We ran r²SCAN+rVV10 on Y2TeI2 (R-3m) and found that its magnetic moment per atom is 0.00 μB per atom.
When Cu6MnPd (Fm-3m) is calculated with r2SCAN meta-GGA, the shear modulus G is 51 GPa and the elastic modulus is 137 GPa.